Calculated properties

* aqueous-phase Si–H bond breaking induced by the H2F3⁻ ion in the Si native-oxide model cluster Si(OSiH3)3–H, plus 3 explicit H2O, etchant conc. 1 M, proceeding associatively: ωB97M-V/SMD//B3LYP-D4 (remark: this method missed its lab check) ΔG_PC relative to isolated reactants (T = 25 °C) -82.9 kJ/mol
* AlRh [Pm-3m, #221], freestanding (110) thin film (t = 0.84 nm), 4 atomic layers thick, [1-10] transport direction, T = 300 K: PBEsol + non-self-consistent spin-orbit coupling on rescaled r2SCAN geometries (remark: not checked against measurements) ballistic conductance per unit width at E − E_F = -0.2 eV 4.80 G₀/nm, ballistic conductance per unit width at E − E_F = -0.1 eV 4.54 G₀/nm, ballistic conductance per unit width at E − E_F = +0.1 eV 4.41 G₀/nm, ballistic conductance per unit width at E − E_F = +0.2 eV 5.23 G₀/nm
* gas-phase dissociation AlCl(NMe2) → Al(NMe2) + Cl: B2GP-PLYP-D3(BJ)//ωB97X-D3(BJ) (remark: not checked against measurements) bond dissociation energy (BDE) at 0 K 3.33 eV
* a-Al2O3 (7.2 OH/nm²), C atom (in C2H6ClSi; bonded to 3 H and Si; one of 2 alike) of reacted SiMe2Cl2 (split into C2H6ClSi (on O) and Cl (with no bond to the surface)), adsorbed at an areal density of 0.90/nm²: r2SCAN ΔSCF on r2SCAN+rVV10 geometries (remark: not checked against measurements; one small patch, and a learned potential made the glass; the surface is metastable, as it has a lower form; other products may be lower) core-level C 1s binding-energy shift (relative to C bonded to 3 H and Si in gaseous SiMe2Cl2) -1.37 eV, initial-state part of the C 1s shift (relative to C bonded to 3 H and Si in gaseous SiMe2Cl2) -0.50 eV, final-state (screening) part of the C 1s shift (relative to C bonded to 3 H and Si in gaseous SiMe2Cl2) -0.87 eV
* gas-phase dissociation HfF4(CO)⁺ (in loosely held pieces) → HfF4 + CO⁺: ωB97M-V//ωB97X-D3(BJ) (remark: not checked against measurements; DFT may falsely share the charge between the ion's pieces) ΔE_diss(0 K) 2.07 eV
* bare Rh(111), C atom (bonded to H and 2 C) of intact adsorbed MgCp2, coverage 1.01 per nm²: r2SCAN ΔSCF on r2SCAN+rVV10 geometries (remark: its lab check passed, but had no case like this; partly dissociated, with a bond stretched by over 18%; at best metastable, as a reacted form is lower) E_B(C 1s) (E_F = 0, calibrated to one experimental line) 283.98 eV
* wurtzite AlN doped with Si (18.8% of cation sites), charge-compensated by cation vacancies (6.25% of cation sites), fully relaxed, single Al36Si9N48 SQS: r2SCAN+rVV10 mean Born effective charge of Al, ⊥ c 2.57 e, mean Z*_∥(Al), parallel to c 2.74 e, mean Born effective charge of Si, ⊥ c 3.07 e, mean Z*_∥(Si), parallel to c 3.14 e, mean Born effective charge of N, ⊥ c -2.50 e, mean Z*_∥(N), parallel to c -2.64 e
* the asymmetric 40.5° grain boundary (5 -14 3)/(-5 -13 6) (Σ23) in fcc Ag: r2SCAN + Landauer transport (remark: this method missed its lab check) specific resistance (resistance × area) 0.196 fΩ m², mean electron reflectance 14.6 %, area-normalised Landauer conductance, G/A 0.7456 ×10¹⁵ S/m²
* vacuum-separated ZrO2 (100) slab containing 6 cation layers and constructed from the monoclinic structure (space group P21/c), 1 × (O → 2 F) per face per cell, cell area 28 Å²: r2SCAN+rVV10 (remark: not checked against measurements) cation Bader charge averaged over cation layer 1 on both sides (layer 1 = outermost) 2.67 e, cation Bader charge averaged over cation layer 2 on both sides (layer 1 = outermost) 2.67 e, cation Bader charge averaged over cation layer 3 on both sides (layer 1 = outermost) 2.67 e
* the gas-phase reaction ZnH(SH) → Zn + H2S: transition-state theory on ωB97M(2)//PBE0-D3(BJ) (remark: not checked against measurements) log10 k_uni (s⁻¹) in the high-pressure limit at 200 °C -18.4, log10 k_uni (s⁻¹) in the high-pressure limit at 300 °C -12.7, log10 k_uni (s⁻¹) in the high-pressure limit at 400 °C -8.8
* tetragonal (P42/nmc) HfO2 with Ce on 6.25% of the cation sites, with the dopants filling adjacent cation planes in turn, normal to the polar phase's c axis, stress-free, Hf30Ce2O64 cell: DFT (PBEsol) (remark: the same calculation in r2SCAN+rVV10 missed its lab check) relative energy with respect to the ferroelectric Pca2_1 phase 57.6 meV per formula unit
* the gas-phase dissociation Ru(allyl)2(CO) → Ru(allyl)2 + CO: PBE0-D3(BJ)//ωB97X-D3(BJ) (remark: not checked against measurements; a ground state's spin is unsure) bond dissociation energy (BDE) at 0 K 2.05 eV
* gas-phase EI fragmentation RhClBr + e⁻ → [RhBr]⁺ + Cl + 2e⁻: CCSD(T)//ωB97X-D3(BJ) (remark: not checked against measurements) 0 K thermochemical limit for the reaction 11.80 eV
* regular Si-Si bond near the interface of SiO2 on Si(001) under 1.5% biaxial tension, d = 1.5 Å into Si from interface 1, site coordinated by 1 O and 3 Si atoms: HISS (remark: one site in one model; one charge is only metastable; the same calculation in HSE06 missed its lab check) E_t − E_v (+2/0), Si -0.82 eV
* gas-phase reaction MoOF4 + Si(NH2)3 → MoOF3 + SiF(NH2)3, second reactant: a molecular model of a K centre, which is a threefold Si with an unpaired electron; surface modeled: silicon nitride: ωB97M-V//ωB97X-D3(BJ) (remark: not checked against measurements; the pair has a much lower bound form, so the molecule may stay on the site instead) ΔH_rxn at 298 K -276.6 kJ/mol, reaction Gibbs energy Δ_rG at 100 °C and 1 bar -285.3 kJ/mol, reaction Gibbs energy Δ_rG at 200 °C and 1 bar -287.4 kJ/mol, reaction Gibbs energy Δ_rG at 300 °C and 1 bar -289.4 kJ/mol, reaction Gibbs energy Δ_rG at 400 °C and 1 bar -291.3 kJ/mol
* Si-O bond breaking by HF(aq) plus H3O⁺(aq) in SiO2 modeled as a Si(OH)2F-OSi(OH)3 cluster, 3 additional explicit water molecules, 1 M preassociated etchant, associative pathway: ωB97M-V/SMD//B3LYP-D4 (remark: this method missed its lab check) Gibbs energy of activation at 25 °C taken as the largest increase from the reactants or any preceding minimum 39.5 kJ/mol, log10 k (Eyring, per bond, k in s⁻¹, 25 °C, 1 M preassociated etchant) 5.9